Computed values

DFT (PBE) predicts that Ni3Cu3InBi (space group Pm) (+1% biaxial strain in the (001) plane) has an electronic DOS in a window of about ±0.2 eV centered on the Fermi energy of 0.523 states/eV per atom.
vdW-DF-cx predicts that LuCu2Li (space group Fm-3m) has a lowest zone-center optical phonon frequency (negative if imaginary) of 107.3 cm-1.
MACE-MPA-0+D3(BJ) (machine-learned potential) gives ordered SrHf0.5Ti0.5O3 (space group I4/m) an E_form of -3.51 eV per atom.
MACE-MPA-0 (machine-learned potential) predicts that LaAgOSe (space group P3m1) (remark: doubtful) has an elastic constant C11 of 93.62 GPa, an elastic constant C12 of 127.4 GPa, an elastic constant C13 of 17.07 GPa, an elastic constant C33 of 111.0 GPa and an elastic constant C44 of 6.61 GPa.